{"compound": "Al9CoMo2", "space_group": "No. 1", "method": "BEEF-vdW", "mean density of states in a window of roughly ±0.4 eV centred on EF [states/eV per atom]": 0.514}
{"compound": "Mo2Ta2Se5Te3", "space_group": "No. 156", "method": "HSE06 hybrid DFT", "mean density of states in a window of roughly ±0.4 eV centred on EF [states/eV per atom]": 0.153, "electron spin polarization in an energy window around EF [%]": -16.31, "largest local magnetic moment (spin contribution) [μB]": 0.489}
{"compound": "Mg4Zn3", "space_group": "R-3", "method": "DFT-LDA", "mean density of states in a window of roughly ±0.4 eV centred on EF [states/eV per atom]": 0.305}
{"compound": "Li2MgIn", "space_group": "Fm-3m", "system": "Na substituting for Li, 1 in 16", "method": "AM05", "mean density of states in a window of roughly ±0.4 eV centred on EF [states/eV per atom]": 0.310}
{"compound": "ZrHf2Al4C6", "space_group": "No. 166", "method": "SG4", "mean density of states in a window of roughly ±0.4 eV centred on EF [states/eV per atom]": 0.136}
{"compound": "TaNb5Ge4", "space_group": "No. 83", "method": "MS-PBEl", "remark": "doubtful: the average over energy may be far from the value at the Fermi level itself, and can even change the other way", "mean density of states in a window of roughly ±0.4 eV centred on EF [states/eV per atom]": 0.546}
{"compound": "YIrAsO", "space_group": "P4/nmm", "system": "Sn substituting for Ir, 1 in 8", "method": "DFT (PBEsol)", "mean density of states in a window of roughly ±0.4 eV centred on EF [states/eV per atom]": 0.278}
{"compound": "HgCu2GeSe2Te2", "space_group": "No. 5", "system": "substitutional thallium impurity at the mercury site, site fraction 1/4", "method": "r²SCAN+SOC", "mean density of states in a window of roughly ±0.4 eV centred on EF [states/eV per atom]": 0.115}
{"compound": "In7AsSb6", "space_group": "No. 160", "method": "HISS", "mean density of states in a window of roughly ±0.4 eV centred on EF [states/eV per atom]": 0.044}
{"compound": "CuMgCa", "space_group": "No. 57", "method": "DFT-LDA", "mean density of states in a window of roughly ±0.4 eV centred on EF [states/eV per atom]": 0.545}
{"compound": "GaInTi6O2", "space_group": "No. 38", "method": "DFT (PBEsol)", "mean density of states in a window of roughly ±0.4 eV centred on EF [states/eV per atom]": 0.669, "E_mix (ref. Ti3GaO and Ti3InO, both Cmcm) [meV per atom]": 9.797}
{"compound": "Rh5Y4Mg", "space_group": "No. 123", "system": "neutral rhodium vacancy (site 1 of 3), calculated in a cell of 40 atoms", "method": "MS-PBEl", "mean density of states in a window of roughly ±0.4 eV centred on EF [states/eV per atom]": 0.449}
{"compound": "Cu4Ni3Co3", "space_group": "No. 156", "method": "DFT (PBEsol)", "mean density of states in a window of roughly ±0.4 eV centred on EF [states/eV per atom]": 0.841, "electron spin polarization in an energy window around EF [%]": -44.36, "largest local magnetic moment (spin contribution) [μB]": 1.730}
{"compound": "AsP3", "space_group": "No. 160", "system": "substitutional silicon impurity at the arsenic site, site fraction 1/16", "method": "HSE06+D3(BJ)", "mean density of states in a window of roughly ±0.4 eV centred on EF [states/eV per atom]": 0.107}
{"compound": "Nb3Si2", "space_group": "P4/mbm", "system": "Cr substituting for Nb (6-fold site), 1 in 18", "method": "r2SCAN meta-GGA", "mean density of states in a window of roughly ±0.4 eV centred on EF [states/eV per atom]": 0.531, "electron spin polarization in an energy window around EF [%]": 8.31, "net spin magnetization integrated over the cell [μB]": 3.692, "largest local magnetic moment (spin contribution) [μB]": 2.880}
{"compound": "VBr2I", "space_group": "Cmcm", "method": "HSE06+D3(BJ)", "mean density of states in a window of roughly ±0.4 eV centred on EF [states/eV per atom]": 0.005, "largest local magnetic moment (spin contribution) [μB]": 1.945}